r2SCAN gives RuTa$_{2}$Sc (space group Immm) a cell length a of 3.200 Å, a length of lattice vector b of 4.524 Å, a lattice parameter c of 9.614 Å, a theoretical density of 12.12 g/cm³, an average nearest-neighbor distance of 2.753 Å and a smallest interatomic separation of 2.747 Å.